DFT results

Crystal & Case & Theory & Remark & Initial-state Ga 1s binding-energy shift (relative to its element's mean in the defect-free film) [eV] & Initial-state Ga 1s binding-energy shift (relative to the same atom without the defect) [eV] \\
\hline
indium gallium oxide (amorphous, 3 In per 1 Ga) & Ga atom (bonded to 5 O; 3.12 Å from the defect) at an O vacancy (charge +2; the missing O was bonded to 3 In and 1 Ga; nearest metals In at 2.2 Å, Ga at 2.3 Å, In at 2.3 Å, In at 2.8 Å and Ga at 3.1 Å) & r2SCAN & not checked against measurements; a learned potential made the glass; without the cell's charged background, about 0.2 eV higher per unit of positive charge; with the core hole its sign may differ & 0.27 & -0.01 \\
a-InGaZnO4 at a low density of 5.53 g/cm³ & Ga atom (bonded to 4 O; to 5 O without the defect; 2.45 Å from the defect) at an O vacancy holding one H (charge -1; as H on metal; the missing O was bonded to 1 In, 2 Ga and 1 Zn; nearest metals Ga at 1.8 Å, In at 2.5 Å, Ga at 2.5 Å, Zn at 2.7 Å and Zn at 2.9 Å) & r2SCAN & not checked against measurements; a learned potential made the glass; it may ionize in a larger cell; metals trap two of the electrons, and in HSE06 such forms are almost never as stable as charge +1; includes a lasting rearrangement of the glass; without the cell's charged background, about 0.2 eV higher per unit of positive charge; with the core hole its sign may differ & -0.02 & 0.05 \\
amorphous Ga2O3 & Ga atom (bonded to 5 O; to 4 O without the defect; 3.09 Å from the defect) at an O vacancy (charge +2; the missing O was bonded to 3 Ga; nearest metals Ga at 1.9 Å, Ga at 2.1 Å, Ga at 2.3 Å, Ga at 3.0 Å and Ga at 3.1 Å) & r2SCAN & not checked against measurements; a learned potential made the glass; includes a lasting rearrangement of the glass; without the cell's charged background, about 0.2 eV higher per unit of positive charge; with the core hole its sign may differ & 0.14 & -0.10 \\
amorphous In-Ga-Zn oxide (In:Ga:Zn = 1:3:2) & Ga atom (bonded to 4 O; 3.78 Å from the defect) at interstitial H (charge +1; as a hydroxyl; nearest metals Ga at 2.5 Å, Zn at 2.7 Å, In at 2.8 Å, Ga at 3.4 Å and Ga at 3.4 Å) & r2SCAN & not checked against measurements; a learned potential made the glass; without the cell's charged background, about 0.2 eV higher per unit of positive charge; with the core hole its sign may differ & 0.37 & 0.06 \\